rev-vdW-DF2 gives adsorbed CHOH on Ru(10-15) bearing 1.2 preadsorbed 2,4-dimethylpentadienyl (dmpd) groups per nm² (1.69 nm² cell, dmpd: 2,4-dimethylpentadienyl) a shortest bond from adsorbate C to surface Ru of 2.03 Å, a C-H bond length within the adsorbate of 1.11 Å, a C-O bond length within the adsorbate of 1.39 Å and a O-H bond length within the adsorbate of 0.99 Å. rev-vdW-DF2 gives cyclo[C(CH2CH3)CH2CH2CHCH] adsorbed on Al/Ru-terminated RuAl(110) a shortest bond from adsorbate C to surface Ru of 2.14 Å, a shortest bond from adsorbate H to surface Ru of 1.90 Å, a longest C-C bond length within the adsorbate of 1.55 Å and a C-H bond length within the adsorbate of 1.17 Å.